[r²SCAN] Ni4Cu4Ga (space group I4/mmm, tetragonal): normalized volume derivative of the magnetic moment, (V/M)(dM/dV) = 7.14, hydrostatic bulk modulus = 182 GPa
[r²SCAN] HfZrNiP (space group P2_1/m, monoclinic): interband ε2 at 0.5 eV = 59, interband ε2 at 0.75 eV = 49, interband ε2 at 1 eV = 33, interband ε2 at 1.25 eV = 23, interband ε2 at 1.5 eV = 16, interband ε2 at 2 eV = 14
[r²SCAN] AlGe (space group Cmc2_1, orthorhombic): real permittivity ε′ at 633 nm = 12, imaginary part of the dielectric constant at a wavelength of 633 nm = 9.0
[r²SCAN+rVV10 shifted to the HSE06 gap] Tl2HgPaI6 (space group R3, rhombohedral): refractive index extrapolated to infinite wavelength = 1.99, ion-clamped dielectric constant = 3.96, real part of the complex refractive index at 589 nm = 2.05, Δn (long-wavelength limit) = 0.053, birefringence Δn at 589 nm = 0.062, V-number = 22
[r²SCAN] TiWMn2 (space group Fm-3m, cubic): G = 134 GPa, Young's modulus (Y) = 343 GPa, transverse contraction ratio = 0.28, density ρ = 10.9 g/cm3, hydrostatic bulk modulus = 259 GPa, elastic anisotropy (universal index) = 0.45
[r²SCAN] La3Ru2Zn9 (space group Immm, orthorhombic): single-crystal elastic constant C11 = 153 GPa, single-crystal elastic constant C12 = 55.8 GPa, single-crystal elastic constant C13 = 62.4 GPa, single-crystal elastic constant C22 = 92.1 GPa, single-crystal elastic constant C23 = 55.8 GPa, single-crystal elastic constant C33 = 84.2 GPa
[r²SCAN] V4Cr3Ru (space group Pmmm, orthorhombic): average volume per atom = 12.9 A^3/atom
[r²SCAN+rVV10] K2Nd2US6 (space group C2/m, monoclinic): conduction-band effective mass along a = 2.0 m0, electron mass parallel to the b-axis = 2.9 m0
[r²SCAN] Au6Zn5 (space group Immm): real permittivity ε′ at 633 nm = -19, imaginary part of the dielectric constant at a wavelength of 633 nm = 8.4
[r²SCAN + SOC] CaIn2Se4 (space group Cmcm, orthorhombic): valence-band spin splitting = 0.00 meV, linear spin-splitting coefficient for holes = 0.00 eV Å, magnitude of the conduction-band spin splitting = 0.00 meV, SOC-induced spin-splitting parameter α (conduction band) = 0.00 eV Å
[r²SCAN] Ba3Pd4In2 (space group C2/m, monoclinic): g(EF) = 0.43 per eV per atom
[r²SCAN] CaCo2Ge2 (space group I4/mmm): hydrostatic bulk modulus = 84.3 GPa
[r²SCAN+rVV10] NpSe2I12 (space group R-3m, rhombohedral): formation energy per atom = -0.33 eV per atom
[r²SCAN] La2Pd3PtGe4 (space group P-4m2, tetragonal): compression modulus = 120 GPa
[r²SCAN] La2AgC2 (space group C2/c, monoclinic): absorption cross section per unit volume of a small sphere in water from 400 to 700 nm = 28 μm²/μm³, absorption cross section per unit volume of a small sphere in water from 700 to 1350 nm = 6.9 μm²/μm³
[r²SCAN+U] MgMnO(PO4) (space group Cc, monoclinic): single-crystal elastic constant C11 = 162 GPa, single-crystal elastic constant C12 = 100 GPa, single-crystal elastic constant C13 = 67.3 GPa, single-crystal elastic constant C22 = 183 GPa, single-crystal elastic constant C23 = 99.0 GPa, single-crystal elastic constant C33 = 198 GPa